Simulation summary

Crystal  Space group  System  Theory  Result
La₄Co₃O₉  Pnma  (010) slab  DFT (r2SCAN)  surface energy 0.96 J/m²
Fe₄AlSi₃  P4/mmm  oxygen at an interstitial site  DFT (PBEsol)  binding energy of one added O atom -0.21 eV; volume that one added O atom takes up 9.2 Å³; change of the cell's net moment with one O atom added 0.00 μB